First-principles data

MgO [Fm-3m], Ba on Mg's site, neutral
functional: r2SCAN + T-matrix and Boltzmann transport
remark: this method missed its lab check
phonon thermal conductivity at 300 K and a defect density of 1 × 10¹⁷ cm⁻³: 53.7 W/mK
lattice thermal conductivity κL (300 K, 1e18 defects/cm³): 53.2 W/mK
κL at 300 K with 1 × 10¹⁹ defects/cm³: 49.4 W/mK
lattice thermal conductivity κL (300 K, 1e20 defects/cm³): 33.9 W/mK
lattice thermal conductivity at 300 K for a defect concentration of 1 × 10²¹ cm⁻³: 12.8 W/mK

a-InGaO (In:Ga = 1:5), O atom (bonded to 3 Ga; 3.47 Å from the defect) at an O vacancy (charge +2; the missing O was bonded to 3 Ga; nearest metals Ga at 1.7 Å, Ga at 2.1 Å, Ga at 2.2 Å, Ga at 2.4 Å and Ga at 3.2 Å)
functional: HSE06 on r2SCAN geometries
remark: such values missed their lab check; a learned potential made the glass
¹⁷O quadrupole coupling C_Q (eQV_zz/h): 5.00 MHz

the aqueous oxidation of the Si-Ge bond of SiH2(GeH3)-GeH3 (a cluster model of SiGe) by H2SO5, 3 further explicit waters, etchant at 1 mol/L, its parts already together, one-step oxidation
functional: ωB97M-V/SMD//B3LYP-D4
remark: this method missed its lab check
electronic energy of the pre-reaction complex with respect to the separated reactants: -20.1 kJ mol⁻¹
electronic energy of the transition state relative to the separated reactants (Si-O forms, Ge-O forms, Si-Ge breaks, O-O breaks and 2 H transfers): 89.7 kJ/mol
electronic energy change from the isolated reactants to the product complex: -475.2 kJ mol⁻¹

third transition state for Ga–As bond cleavage in GaCl2(H2O)-AsH2 (GaAs cluster model) by HF in water, 3 further explicit waters, etchant at 1 mol/L, a path on which the metal first binds the new group; at this point: Ga-As breaks
functional: ωB97M-V/SMD//B3LYP-D4
Ga-As WBO (bond to leaving group): 0.26
IAO partial charge of the central Ga: 1.01 e
IAO charge on the leaving As: 0.21 e

L12 Ga3Sc [#221], (111) single crystal, in-plane transport perpendicular to [10-1], fully diffuse surface scattering (p = 0)
functional: r2SCAN + a Boltzmann size-effect model
remark: not checked against measurements; its bulk resistivity comes from a calculation that missed its lab check
electrical resistivity at T = 295 K for a square cross-section interconnect line with 5 nm width: 30.9 μΩ-cm
electrical resistivity at T = 295 K for a square cross-section interconnect line with 10 nm width: 21.5 μΩ-cm
electrical resistivity at T = 295 K for a square cross-section interconnect line with 20 nm width: 16.8 μΩ-cm

amorphous In-Ga-Zn oxide (In:Ga:Zn = 3:1:2), In atom (with a share of the trapped electrons; neighbours O at 2.13, 2.17, 2.39 and 2.42 Å; nearest metal Zn at 2.63 Å; 2.0 Å from the defect) at an O vacancy (charge 0; the missing O was bonded to 3 In and 1 Zn; nearest metals Zn at 1.5 Å, In at 2.0 Å, In at 2.4 Å, In at 2.7 Å and In at 3.4 Å)
functional: r2SCAN ΔSCF
remark: not checked against measurements; a learned potential made the glass; includes a lasting rearrangement of the glass
In 3d chemical shift in binding energy, referenced to the average of all In sites in the defect-free film: -0.45 eV

bare Ru(0001) versus AlN(0001), with NH2 on three in four of the top Al atoms and NH3 on the rest, initial uptake of tricarbonyl(trimethylenemethane)ruthenium with no inhibitor, precursor at 10 Pa
functional: transition-state theory on r2SCAN+rVV10 (no better than guessing on published processes)
remark: this method missed its lab check on sticking probabilities; first steps on ideal surfaces, not a film's selectivity; this approach missed its lab check on selectivity; uptake on AlN may be too low; uptake on Ru(0001) may be too high
log10 of the uptake rate ratio of Ru(0001) to AlN at 150 °C: 19.8
log10 of the uptake rate ratio of Ru(0001) to AlN at 250 °C: 16.8
log10 of the uptake rate ratio of Ru(0001) to AlN at 350 °C: 14.6

bare copper(111), reaction Hf(NMe2)4 → Hf(NMe2)3* + NMe2* (Hf(NMe2)4 = tetrakis(dimethylamido)hafnium) at a full inhibitor layer of acetic acid (bound by AcOH → C2H3O2* + ½ H2; 6.7 per nm²), less one molecule per cell,, surface cell area 1.48 nm²
functional: optB88-vdW//r2SCAN+rVV10
remark: not checked against measurements; the inhibitors move aside, over an unknown barrier
ETS relative to the separated reactants: -0.29 eV
reaction barrier from the adsorbed state: 0.69 eV
reaction energy to the adsorbed products, relative to the separated reactants: -0.64 eV

product-side complex on the gas-phase ligand-exchange pathway from Zn(CH3)2 + BH3 to ZnH(CH3) + BH2CH3, singlet state
functional: PW6B95-D3(BJ)//ωB97X-D3(BJ)
remark: not checked against measurements
ΔH(298 K) relative to separated reactants: -137.6 kJ mol⁻¹

bixbyite In2O3 [Ia-3], interstitial Al, charge +3, no free-carrier scattering, 1e20 defects/cm³
functional: HSE06 (partly with r2SCAN force constants) + T-matrix and Boltzmann transport
remark: the same calculation in r2SCAN missed its lab check on dopants that give free carriers; the defect's scattering is probably a little low
lattice thermal conductivity κL at 300 K with the defect modeled as a massless force-constant perturbation: 8.50 W/mK

wurtzite GaN [#186], hydrogen-calcium pair (H_i–Ca_Ga), charge state 0, Cs symmetry
functional: RPBE at r2SCAN's lattice
H–N bond length at the defect: 1.025 angstrom
H···N distance from the defect H atom to the nearest acceptor it points toward: 2.169 angstrom

α-cristobalite SiO2(101) with 4.9 single silanols per nm², band of the skeletal bend at Mo bonded to three N and O (mixed with the skeletal bend at C bonded to three C and N; Mo-N stretch of N bonded to C and Mo; the higher in wavenumber of 2 such; one mode per cell) at the reacting site after the step O-H* + Mo(NtBu)2(NMe2)2 → O-Mo(NtBu)2(NMe2)* + HNMe2, 1.6 nm² cell
functional: rev-vdW-DF2
remark: not checked against measurements; the product may have lower forms
IR intensity per cell with the field normal to the surface: 4.2 km/mol

C [Fd-3m], F on C's site, charge +2, 1 unpaired electron, no free-carrier scattering, 1e20 defects/cm³
functional: HSE06 (partly with r2SCAN force constants) + T-matrix and Boltzmann transport
remark: the same calculation in r2SCAN missed its lab check on dopants that give free carriers; leaves out scattering by the defect's spin or reorientation; from a small supercell, whose images affect the defect strongly
decrease in the lattice contribution to the thermal conductivity at 300 K: 75 %
additional thermal resistivity at 300 K: 1.2 m K/kW

bare (110) surface of rutile TiO2, reaction Ti* + CH3OH(g) → Ti(OCH3)* + H* (on O) at a top Ti atom (originally bonded to 5 O), 1.15 nm² supercell
functional: ωB97M-V//r2SCAN+rVV10
remark: not checked against measurements; sensitive to the slab's thickness
reaction energy of ligand uptake: -1.57 eV

FE BaTiO3 (tetragonal, P4mm, (001) orientation) between the O-terminated (110) faces of two RuO2 electrodes shorted together, 11 cation planes thick, ending in BaO, rutile RuO2 strained to fit the film, single domain, planes counted from the interface that the polarization points away from
functional: r2SCAN+rVV10
remark: not checked against measurements; an interface reacted
local cation–anion polar displacement normal to the interface at cation plane 1: 0.50 angstrom
local cation–anion polar displacement normal to the interface at cation plane 2: 0.18 angstrom
local cation–anion polar displacement normal to the interface at cation plane 3: 0.05 angstrom
local cation–anion polar displacement normal to the interface at cation plane 4: 0.10 angstrom
local cation–anion polar displacement normal to the interface at cation plane 5: 0.08 angstrom
local cation–anion polar displacement normal to the interface at cation plane 6: 0.09 angstrom

interstitial H near the interface of Si3N4 on the polar faces of GaN, 2.5 Å into the amorphous Si3N4 from interface 2, the N face, (000-1), of GaN against Si3N4, bonded to 1 N at charge +1, bonded to 1 Si at charge -1
functional: r²SCAN
remark: one site in one model; shallow levels aren't counted
thermodynamically stable charge state for all Fermi levels in the GaN gap: 1 e

bare, unpassivated (0001) surface of the α polymorph of Al2O3, Si atom (in H5Si2; bonded to 3 H and Si) of reacted Si2H6 (split into H5Si2 (on O) and H (on Al)), at a coverage of 0.73/nm²
functional: PBEsol ΔSCF on r2SCAN+rVV10 geometries
remark: its lab check passed, but had no case like this; other products may be lower
Si 2p3/2 core-electron binding energy (CEBE) from the adsorbate-free substrate's vacuum level on a scale anchored to one measured line: 106.20 eV

wurtzite AlN co-doped with Zn (8.33% of cation sites) and Si (8.33% of cation sites), (0001) film, +2% biaxial strain, one Al40Zn4Si4N48 SQS, single-domain
functional: r2SCAN+rVV10
remark: not checked against measurements
stiffness coefficient C11: 359 GPa
stiffness coefficient C12: 110 GPa
stiffness coefficient C13: 105 GPa
stiffness coefficient C33: 324 GPa
stiffness coefficient C44: 122 GPa

reaction Ru(chd)(CO)2* → Ru(chd)(CO)* + CO* on Ru(10-11), chd: 1,3-cyclohexadiene
functional: harmonic transition-state theory on rev-vdW-DF2
remark: this method missed its lab check on barriers; no saddle was found on the path
log10 k_fwd (s⁻¹) at 200 °C: 11.9
log10 k_fwd (s⁻¹) at 300 °C: 12.4
log10 k_fwd (s⁻¹) at 400 °C: 12.7
log10 of the reverse reaction rate per site in s⁻¹ at unit coverages and 300 °C: 5.7

fragmentation of an adsorbed star-shaped C4 cluster into adsorbed CCC and a carbon adatom on silicon-terminated CoSi2(111), star-C4: three bare carbon atoms around a fourth
functional: rev-vdW-DF2
remark: not checked against measurements; the surface itself rearranges
reaction energy E_rxn, non-interacting separate adsorbates: 0.20 eV

amorphous InGaZnO4 surface bearing 6.9 OH groups per nm², reaction [C6H5N]H* + Hf(NMe2)4 → [C6H5N]Hf(NMe2)3* + HNMe2 (Hf(NMe2)4 = tetrakis(dimethylamido)hafnium) at a full inhibitor layer of aniline (bound by aniline + OH* → C6H6N* + H2O; 4.3 per nm²), surface cell area 1.16 nm²
functional: optB88-vdW//r2SCAN+rVV10
remark: not checked against measurements; a higher saddle may lie on the way; from a constrained structure, not a true saddle; one patch of a glass that a learned potential made; the slab has a lower form
ETS relative to the separated reactants: 2.00 eV
reaction barrier from the adsorbed state: 3.06 eV

OH/H-terminated Si(100)-(2×1) (one of each per dimer, all OH on the same side of the dimer row), reaction O-H* + ZrCl4 → O-ZrCl3* + HCl (first ligand exchange), cell area 1.18 nm²
functional: r2SCAN+rVV10
zero-point energy correction to the activation barrier from the adsorbed state: -0.11 eV
ZPE(TS) − ZPE(separated reactants): -0.08 eV
ΔE_ZPE for reactant adsorption before reaction: 0.04 eV
ZPE contribution to ΔE_rxn (separated products relative to separated reactants): -0.11 eV

the reaction CHCHCHCCH* → CHCHCCH* + CH* on Al-terminated θ-CuAl2(001)
functional: optB88-vdW//rev-vdW-DF2
remark: not checked against measurements
reaction energy E_rxn, non-interacting separate adsorbates: 0.05 eV

NH3 adsorbed on the bare (0001) facet of Ti, molecular adsorbate, areal density 0.84 nm⁻²
functional: r2SCAN+rVV10
remark: the slab's magnetism is unchecked; the slab's magnetism is probably much exaggerated
shortest bond from adsorbate N to surface Ti: 2.26 angstrom
largest change in N-H bond length on adsorption: 0.003 angstrom